Calculated properties

| Compound | Space group | Case | Functional | Work function [eV] |
|---|---|---|---|---|
| hexagonal InCu5 | P-62m, hexagonal | (10-10) surface plane, 15.9 Å thick film | r2SCAN+D3(BJ)-ATM | 4.4 |